Calculated properties

| compound | space group | method | volume [Å³ per atom] |
|---|---|---|---|
| monoclinic Al4 As5 In4 N2 P1 | Cm, no. 8 | PET-MAD-S 1.6 (machine-learned potential) | 21.5 |